First-principles data

Sc2CuAl3 (R-3m) | linear response in PBEsol | electron-phonon coupling λ: 0.31
Sr3ReN4 (Fmm2, #42) | linear response in PBEsol | electron-phonon coupling λ: 0.67